DFT results

## Sc4PAsBi2 [P2/m], +5.4% shear strain between [010] and [001]
SevenNet-0 (machine-learned potential) results
lowest Γ-point phonon frequency excluding acoustic modes (imaginary reported as negative): 37.69 cm-1

## BaIn2 [Imma], +0.75% biaxial strain in the (001) plane
PBEsol results
lowest Γ-point phonon frequency excluding acoustic modes (imaginary reported as negative): 57.35 cm-1

## AgHg₂GaS₄ [I-42m, #121]
r2SCAN results
lowest Γ-point phonon frequency excluding acoustic modes (imaginary reported as negative): 24.14 cm-1

## WAl₅ [R32, #155]
MACE-MPA-0 (machine-learned potential) results
lowest Γ-point phonon frequency excluding acoustic modes (imaginary reported as negative): 153.3 cm-1

## Na₂AcLuSe₄ [P2/m, #10]
MACE-MPA-0+D3(BJ) (machine-learned potential) results
lowest Γ-point phonon frequency excluding acoustic modes (imaginary reported as negative): 49.20 cm-1

## InAlO3 [R3m], at 12 GPa
PBEsol results
lowest Γ-point phonon frequency excluding acoustic modes (imaginary reported as negative): 188.5 cm-1
orientation-averaged phonon thermal conductivity at 300 K: 41.52 W/m-K
in-plane (⊥ c) lattice thermal conductivity at 300 K: 43.89 W/m-K
lattice thermal conductivity parallel to c (300 K): 36.78 W/m-K
average κ_L at 300 K (isotopically pure): 41.62 W/m-K

## bismuth disulfide [P-1, #2]
rVV10 results
lowest Γ-point phonon frequency excluding acoustic modes (imaginary reported as negative): 41.44 cm-1

## K₂S₂O₅ [P2₁/m, #11], ε_biax = -0.75% in the (001) plane
r2SCAN results
lowest Γ-point phonon frequency excluding acoustic modes (imaginary reported as negative): 56.88 cm-1

## YNiAuZn [R3m, #160], ε_biax = +2.25% in the (0001) plane
LDA results
lowest Γ-point phonon frequency excluding acoustic modes (imaginary reported as negative): 95.84 cm-1

## Cu3AsS4 [P-43m], +1% biaxial strain in the (111) plane
PET-MAD-S 1.6 (machine-learned potential) results
lowest Γ-point phonon frequency excluding acoustic modes (imaginary reported as negative): 84.17 cm-1

## delafossite ScCuO2 [R-3m], +0.5% biaxial strain in the (11-20) plane
HSE06 results
lowest Γ-point phonon frequency excluding acoustic modes (imaginary reported as negative): 139.8 cm-1

## CsIrTe₂ [R-3m, #166], uniaxial [0001] strain of +1.5%
r2SCAN+D3(BJ)-ATM results
lowest Γ-point phonon frequency excluding acoustic modes (imaginary reported as negative): 49.26 cm-1

## Y₃Te₂Se [P-3m1, #164]
HSE06 results
lowest Γ-point phonon frequency excluding acoustic modes (imaginary reported as negative): 86.94 cm-1

## Ti₂Ru₃Bi₂ [R3m, #160]
PBEsol results
lowest Γ-point phonon frequency excluding acoustic modes (imaginary reported as negative): 86.67 cm-1

## palladium diantimonide [Fm-3m, #225]
optB88-vdW results
lowest Γ-point phonon frequency excluding acoustic modes (imaginary reported as negative): 108.9 cm-1

## MgCdSn₂P₂As₂ [P1, #1], uniaxial [100] strain of +3%
PBEsol results
lowest Γ-point phonon frequency excluding acoustic modes (imaginary reported as negative): 55.34 cm-1

## Ag2CuSbS4 [I-42m]
HSE06 results
lowest Γ-point phonon frequency excluding acoustic modes (imaginary reported as negative): 44.09 cm-1

## Pb₂TiS₃Se₃ [P3m1, #156], fixed Sn₂TiS₃Se₃ cell
r2SCAN+D3(BJ) results
lowest Γ-point phonon frequency excluding acoustic modes (imaginary reported as negative): 16.75 cm-1

## Al₂ZnGeN₄ [I-4, #82]
PBEsol results
lowest Γ-point phonon frequency excluding acoustic modes (imaginary reported as negative): 194.9 cm-1

## La₂PdCu [Amm2, #38]
MACE-MPA-0 (machine-learned potential) results
lowest Γ-point phonon frequency excluding acoustic modes (imaginary reported as negative): 63.53 cm-1

## BaTaN₂ [R-3m, #166]
HSE06 results
lowest Γ-point phonon frequency excluding acoustic modes (imaginary reported as negative): 66.42 cm-1

## Mg₅SSe₄ [Immm, #71], uniaxial [010] strain of +2.4%
r2SCAN results
lowest Γ-point phonon frequency excluding acoustic modes (imaginary reported as negative): 66.57 cm-1

## AlB₄N₅ [R3m, #160], ε_biax = -1% in the (0001) plane
r2SCAN results
lowest Γ-point phonon frequency excluding acoustic modes (imaginary reported as negative): 182.6 cm-1
orientation-averaged phonon thermal conductivity at 300 K: 225.3 W/m-K
in-plane (⊥ c) lattice thermal conductivity at 300 K: 294.2 W/m-K
average κ_L at 300 K (isotopically pure): 278.5 W/m-K

## delta-gallium selenide [P6₃mc, #186]
rVV10 results
lowest Γ-point phonon frequency excluding acoustic modes (imaginary reported as negative): 12.18 cm-1